At the HSE06@PBE level, ordered Rb0.5Li0.5F(001) (C2/c) (d_slab = 3.9 Å) shows a CBM depth below vacuum of 0.9 eV.